the La-Au-Al compound LaAuAl₃ [I4mm] was studied in DFT-r2SCAN, where its incompressibility equals 92 GPa.
LaMgSnH (lanthanum magnesium tin hydride) [P4/nmm] was studied in DFT-r2SCAN, where its incompressibility equals 60 GPa.
cubic pyrochlore calcium pyrotantalate was studied in DFT-r2SCAN, where its incompressibility equals 164 GPa.
SrSn₃Se₄ (strontium tin selenide) [Cmmm] was studied in DFT-r2SCAN, where its incompressibility equals 51 GPa.
Within DFT-r2SCAN, LiSb₃O₈ [P2₁/c] is found to have an incompressibility of 140 GPa.
Cs₂HfTe₃ (cesium hafnium telluride) [C2/c] was studied in DFT-r2SCAN, where its incompressibility equals 16 GPa.
In₃AsSe₃ [Cm] was studied in r2SCAN+rVV10, where its incompressibility equals 33 GPa.
Within r2SCAN+rVV10, Na₂Pb₃S₄ (sodium lead sulfide) [C2/m] is found to have an incompressibility of 23 GPa.
Within DFT-r2SCAN, thallium antimonide (TlSb) [P6₃mc] is found to have an incompressibility of 35 GPa.
the Y-Ga-Al compound Y₆Ga₂Al [Immm] was studied in DFT-r2SCAN, where its incompressibility equals 56 GPa.
CuAl5Se8 [F-43m] was studied in DFT-r2SCAN, where its incompressibility equals 77 GPa.
Bi₅Se₈ (bismuth selenide) [F-43m] was studied in r2SCAN+rVV10, where its incompressibility equals 31 GPa.